{"compound": "ZnCaBaSb2", "space_group": "Cmc21, no. 36", "system": "neutral vacant zinc site (Va_Zn), 30 atoms per supercell", "method": "HSE06 hybrid DFT", "calculated HOMO-LUMO energy gap ΔEHL [eV]": 0.000}
{"compound": "AlIn5As6", "space_group": "P3m1, no. 156", "system": "neutral arsenic-on-indium antisite (As_In) (site 5 of 5), 36 atoms per supercell", "method": "DFT-LDA", "calculated HOMO-LUMO energy gap ΔEHL [eV]": 0.000}
{"compound": "SnTi2HfS8", "space_group": "P3m1, no. 156", "system": "sulfur-site phosphorus (P_S) (site 6 of 8), substituted fraction x = 1/24", "method": "optB88-vdW", "calculated HOMO-LUMO energy gap ΔEHL [eV]": 0.000}
{"compound": "FeTeO3F", "space_group": "P21/c, no. 14", "system": "neutral vacant oxygen site (Va_O) (site 1 of 3), 48 atoms per supercell", "method": "HSE12", "remark": "not the ground state", "calculated HOMO-LUMO energy gap ΔEHL [eV]": 1.485, "M_tot per cell [μB]": 38, "maximum spin magnetic moment on a single atom [μB]": 4.231}
{"compound": "TlAuS2", "space_group": "P4/mbm, no. 127", "system": "thallium-site tin (Sn_Tl), substituted fraction x = 1/8", "method": "DFT (PBEsol)", "calculated HOMO-LUMO energy gap ΔEHL [eV]": 0.000}
{"compound": "monoclinic TaLaO4", "system": "lanthanum-site europium (Eu_La), substituted fraction x = 1/4", "method": "PBE0-1/3", "calculated HOMO-LUMO energy gap ΔEHL [eV]": 5.805, "M_tot per cell [μB]": 6, "maximum spin magnetic moment on a single atom [μB]": 5.884}
{"compound": "SrO6Br2", "space_group": "Cc", "system": "N substituting for O (site 6 of 6), 1 in 24", "method": "DD-RSH-CAM", "calculated HOMO-LUMO energy gap ΔEHL [eV]": 5.251, "M_tot per cell [μB]": 1, "maximum spin magnetic moment on a single atom [μB]": 0.642}
{"compound": "Ag2ZnSnS4", "space_group": "I-42m", "system": "Pd substituting for Sn, 1 in 4", "method": "HSE06 hybrid DFT", "calculated HOMO-LUMO energy gap ΔEHL [eV]": 0.000}